We ran r2SCAN molecular dynamics on the recoil ejection of Ti from the surface of bare TiN(111), ending in Ti (PKA: outermost Ti with 3 Ti–N bonds to the surface, E<sub>PKA</sub> = 7.34 eV, direction: outward normal, cell: 0.93 nm², temperature: 0 K, one trajectory) and found that its E<sub>⊥</sub>(Ti) at t = 93.53 fs is 1.61 eV, its E<sub>⊥</sub>(Ti) at t = 113.18 fs is 1.20 eV and its E<sub>⊥</sub>(Ti) at t = 138.44 fs is 0.92 eV.